Calculated properties

Crystal & System & Functional & Remark & EB(Mo 3d5/2) (EF = 0, calibrated to one experimental line) [eV] & Binding energy offset of the molybdenum 3d5/2 photoemission peak from the substrate's own peak [eV] \\
\hline
O-covered Mo(110) (0.50 ML, threefold sites, 2×1) & surface Mo atom (bonded to 2 O and 10 Mo, and to O of the adsorbate; 1.1 Å below the adsorbate-free surface's top heavy atom) beside intact adsorbed BuOH, coverage 0.89 per nm² & RPBE ΔSCF on r2SCAN+rVV10 geometries & its lab check passed, but had no case like this & 228.30 & 0.40 \\